Task: estimate the ωB97M-V/SMD//B3LYP-D4 result for the aqueous oxidation of the Ge-Si bond of Ge(OH)2F-SiH3 (a cluster model of SiGe) by H2O2 (3 further explicit waters, etchant at 1 mol/L, multistep oxidation) (remark: this method missed its lab check).
Answer: relative free energy of the product complex (PC) at 25 °C, with the sum of the isolated reactants set to zero -416.8 kJ mol⁻¹

Q: What does HSE06 on r2SCAN geometries give for an O atom (bonded to 2 In and 2 Zn; 2.72 Å from the defect) at an O vacancy holding one H (charge +1; as H on metal; the missing O was bonded to 3 In and 1 Zn; nearest metals Zn at 1.9 Å, In at 2.0 Å, In at 2.4 Å, In at 2.4 Å and Ga at 3.5 Å) in amorphous-phase InGaZnO4 (remark: such values missed their lab check; a learned potential made the glass)?
A: The C_Q(¹⁷O) is 2.35 MHz.

Q: What does RPBE//rev-vdW-DF2 give for the reaction CoCp(CO)2* + H* → Co(CO)2* + CpH* on Co(0001) (remark: this method puts whole depositions too far uphill)?
A: The Δ_rE for separately adsorbed species is 0.69 eV.

Task: estimate the r2SCAN+rVV10 result for Hf(MeCp)2Me(OMe) adsorbed on TiN(111), with a full layer of O in the places of the next N (coverage 0.68 per nm², intact) (remark: an idealized termination; a bond of the surface opens).
Answer: substrate deformation energy E_def,sub 1.49 eV, E_def(adsorbate) 0.55 eV, interaction term of the adsorption energy, with adsorbate and surface in their deformed geometries -3.77 eV and change in nonlocal dispersion energy on adsorption -0.65 eV

Task: estimate the harmonic transition-state theory on optB88-vdW//rev-vdW-DF2 result for the decomposition of adsorbed SiBrI3 to adsorbed SiBrI2 and adsorbed I on silicon-terminated TiSi(210) (indexed with b < c < a) (remark: the same calculation in rev-vdW-DF2 missed its lab check on barriers; it probably has a faster way to split; further bonds break past the saddle).
Answer: log10 k_b (s⁻¹ per site, unit coverages) at 300 °C 4.6 and log10 of the reactive sticking coefficient at 300 °C 0.0

Q: What does LAK + Landauer transport give for the a fault with a vector of about [0.45 -0.41 0.5], which began as the Al-rich antiphase boundary on (2 1 0) with displacement vector 1/2[1 -1 1] in CsCl-type RuAl (remark: the same calculation in r2SCAN missed its lab check on pure metals' clean boundaries; it slid to another displacement vector as it relaxed)?
A: The ASR (area-specific resistance) is 2.08 fΩ m², the mean reflection coefficient for electrons is 73.4 % and the conductance per area from the Landauer formula is 0.3527 ×10¹⁵ S/m².

Task: estimate the r2SCAN+rVV10 result for NaCl-type MgO with 1 Be substituted for Mg per 16 formula units ((001) epi layer, fully strained to NbN, sp. gr. C1m1) (remark: not checked against measurements).
Answer: ⟨Mg–X⟩ bond length 2.116 Å, min. Mg bond length 1.985 Å, ECoN(Mg) 5.5, largest magnesium shift from the ideal position 0.14 Å, ⟨Be–X⟩ bond length 1.646 Å and min. Be bond length 1.637 Å

Q: What does PBEsol on r2SCAN+rVV10 geometries give for a shorted metal-insulator-metal capacitor with NiAl(110) electrodes and a wurtzite GaN(0001) dielectric (8-cation-layer film, NiAl electrodes (CsCl structure) strained to the film's lattice, monodomain, sharp interfaces) (remark: not checked against measurements; a band edge is near the Fermi level in r2SCAN+rVV10, so carriers may spill into the film)?
A: The out-of-plane E-field in the film (negative if depolarizing) is 4.2 MV/cm.

Q: What does rev-vdW-DF2 give for Mo((CH3)3CN)2(N(CH3)2)(NH2) adsorbed on Mo/N-terminated β-Mo2N(001)?
A: The q_ads (Bader) is -1.27 e, the adsorbate-induced work function change, one adsorbate per 1.62 nm² is -0.91 eV and the highest unscaled harmonic adsorbate frequency ω_max is 3455 cm⁻¹.

Q: What does rev-vdW-DF2 give for the (110) face of molybdenum with one zirconium atom incorporated substitutionally in its first atomic layer (remark: this method missed its lab check on pure metals)?
A: The energy to replace one molybdenum atom with zirconium using the elemental solids as reservoirs is -1.15 eV and the E_segr from a like site at 4.4 Å depth to this site (negative if exothermic) is -0.90 eV.

Q: What does r2SCAN-D4//PBE0-D3(BJ) give for the gas-phase reaction MoBr3 → MoBr2 + Br (remark: not checked against measurements)?
A: The reaction enthalpy Δ_rH at T = 298 K is 331.1 kJ mol⁻¹.

Q: What does DFT (r2SCAN) give for an O atom (bonded to 2 Ga and 1 Zn; 2.58 Å from the defect) at an O vacancy (charge 0; the missing O was bonded to 2 Ga and 1 Zn; nearest metals Ga at 1.5 Å, Ga at 1.8 Å, Zn at 2.7 Å, Ga at 3.4 Å and Zn at 3.5 Å) in amorphous indium gallium zinc oxide with an atomic ratio of In:Ga:Zn = 1:3:2 (remark: not checked against measurements; a learned potential made the glass; with the core hole its sign may differ)?
A: The initial-state O 1s binding energy relative to the average for oxygen in the defect-free film is 0.16 eV and the ΔE_B(O 1s, initial state) with respect to the same site in the defect-free cell is 0.14 eV.

Task: estimate the r2SCAN+rVV10 with HSE06 band edges result for a Ge dopant on an As site in As2Se3 (C2/m) (Wyckoff position 4i, 6-fold coordinated by Se at 2.68 Å on average, chemical potentials chosen to minimize the formation energy, μ_Ge = -0.49 eV and μ_As = 0 eV referenced to the elements) (remark: not checked against measurements).
Answer: formation energy (charge +1, Fermi level at VBM) 0.18 eV, formation energy (charge 0, Fermi level at VBM) 0.53 eV, formation energy (charge -1, Fermi level at VBM) 1.03 eV and defect formation energy at mid-gap 0.50 eV

Q: What does DFT (r2SCAN) give for an extra Ir atom in amorphous Ru70Ta30 (relaxed from the largest voids, mean over sites) (remark: a learned potential made the glass)?
A: The atoms-in-molecules (AIM) charge on Ir at the saddle of the easiest diffusion jump is -0.98 e, the atoms-in-molecules (AIM) volume of Ir at the saddle of the easiest diffusion jump is 18.7 Å^3, the m_Ir at the transition state (TS) of the lowest-barrier hop is 0.0 μB and the nearest-neighbor distance of Ir at the saddle point of the lowest-barrier hop is 2.47 Å.

Q: What does B3LYP-D4/C-PCM give for the Si(NH2)3-NHSi(OH)3 cluster model of silicon nitride at the third transition state of Si–N cleavage by H3PO4(aq) (3 further explicit waters, etchant at 1 mol/L, associative path; at this point: H transfer)?
A: The d(Si–N) for the bond to the leaving group is 1.996 Å and the abs(ν_imag) is 905 cm⁻¹.

Q: What does harmonic transition-state theory on RPBE//rev-vdW-DF2 give for *CH3CH2CHC → *CH3CHCHC + *H on Al3Ti(110) (Al-terminated)?
A: The 200 °C forward rate constant, log10(k/s⁻¹) is 2.3, the 300 °C forward rate constant, log10(k/s⁻¹) is 4.3, the 400 °C forward rate constant, log10(k/s⁻¹) is 5.7 and the log10 k_b (s⁻¹ per site, unit coverages) at 300 °C is 7.7.

Task: estimate the DFT (r2SCAN) result for interstitial C next to interstitial H in 4H-SiC (P63mc) (4H polytype, charge 0, Cs symmetry, local vibrational mode: the 4th highest of 7, a bend or wag of H across its bond to C).
Answer: mode kinetic energy fraction on the defect H 0.89, mode kinetic energy fraction on the defect C 0.09 and tilt of the defect H atom's oscillation direction away from the c-axis 90 °

Q: What does r2SCAN + 3- and 4-phonon and isotope scattering give for GaAs (remark: not checked against measurements)?
A: The mode-averaged phonon scattering rate at 300 K for a frequency of 0.5 THz is 2.0 ns⁻¹, the mode-averaged phonon scattering rate at 300 K for a frequency of 1 THz is 4.7 ns⁻¹, the mode-averaged phonon scattering rate at 300 K for a frequency of 1.5 THz is 8.9 ns⁻¹, the mode-averaged phonon scattering rate at 300 K for a frequency of 2 THz is 30 ns⁻¹, the mode-averaged phonon scattering rate at 300 K for a frequency of 3 THz is 49 ns⁻¹ and the mode-averaged phonon scattering rate at 300 K for a frequency of 4 THz is 85 ns⁻¹.

Q: What does binary-encounter-Bethe (BEB) theory on Hartree-Fock orbitals with an ωB97M-V threshold give for gaseous AsH(tBu) (name: (tert-butyl)hydridoarsenic) (remark: not checked against measurements)?
A: The peak total electron-impact ionisation cross-section is 15.0 Å² and the energy of the electron-impact ionisation cross-section maximum is 68 eV.

Q: What does rev-vdW-DF2 give for cyclo-CCCH2CH2CHCHCHCH2/IrAl(110) (Al/Ir termination) (remark: this method missed its lab check)?
A: The formation energy relative to CH4(g) and H2(g) is 7.28 eV.

Q: What does r2SCAN+rVV10 give for polar o-ZrO2 with 12.5% of the cations replaced by Al, placed by filling adjacent cation planes normal to its b axis in turn, and 3.12% of the O sites vacant for compensation (relaxed lattice, Zr28Al4O62 simulation cell) (remark: the polar phase is strongly distorted)?
A: The Z*(Al), mean is 3.28 e, the Z*(Zr), mean is 5.27 e and the Z*(O), mean is -2.59 e.

Q: What does r2SCAN+rVV10 give for MeNH2 adsorbed on amorphous HfO2 with 6.7 OH per nm² (non-dissociative adsorption, θ = 0.84 nm⁻²) (remark: one small patch, and a learned potential made the glass)?
A: The adsorbate net charge from Bader analysis is 0.06 e and the VL shift upon adsorption is -0.40 eV.

Q: What does DFT (r2SCAN) give for wurtzite GaN doped with 16.7% Er on the cation sites (no applied stress, one quasirandom Ga40Er8N48 supercell, lowest-energy route found for polarity inversion of 48 f.u., path unconstrained) (remark: not checked against measurements)?
A: The energy barrier for polarization reversal is 90.3 meV per formula unit.

Task: estimate the DFT (r2SCAN) result for a Zn atom (bonded to 4 O; 2.48 Å from the defect) at interstitial H (charge -1; as a hydroxyl; nearest metals Zn at 2.5 Å, Zn at 2.6 Å, Ga at 2.9 Å, In at 3.4 Å and Ga at 3.5 Å) in amorphous indium gallium zinc oxide with an atomic ratio of In:Ga:Zn = 1:1:2 (remark: such values missed their lab check; a learned potential made the glass; metals trap two of the electrons, and in HSE06 such forms are almost never as stable as charge +1).
Answer: ⁶⁷Zn NQCC (C_Q) 23.3 MHz and electric field gradient asymmetry parameter 0.22